{"formula": "polar orthorhombic (Pca21) HfO2 with Mg on 3.12% of the cation sites and compensating vacancies on 1.56% of the O sites", "case": "(001) film at -1% biaxial strain, one quasi-random Hf31MgO63 cell, uniform polarization reversal through the tetragonal structure", "xc": "r2SCAN+rVV10", "mean travel of the anions relative to the cations [Å]": 0.555, "effective charge of an anion over its travel [e]": -1.98}
{"formula": "Sc- and F-doped o-HfO2 (Pca2₁), Sc on 6.25% of cation sites and F on 3.12% of anion sites", "case": "stress-free, one quasi-random Hf30Sc2O62F2 cell, uniform polarization reversal with the polar and spacer layers swapping roles", "xc": "r2SCAN+rVV10", "mean travel of the anions relative to the cations [Å]": 0.561, "effective charge of an anion over its travel [e]": -1.91}
{"formula": "polar orthorhombic (Pca21) Hf0.5Zr0.5O2 with Ce on 6.25% of the cation sites", "case": "(111) film at +3% biaxial strain, one quasi-random Hf15Zr15Ce2O64 cell, uniform polarization reversal with the polar and spacer layers swapping roles", "xc": "r2SCAN+rVV10", "mean travel of the anions relative to the cations [Å]": 0.479, "effective charge of an anion over its travel [e]": -1.93}
{"formula": "polar orthorhombic (Pca21) ZrO2 with Ga on 3.12% of the cation sites and F on 1.56% of the anion sites", "case": "stress-free, one quasi-random Zr31GaO63F cell, uniform polarization reversal through the tetragonal structure", "xc": "r2SCAN+rVV10", "mean travel of the anions relative to the cations [Å]": 0.544, "effective charge of an anion over its travel [e]": -1.94}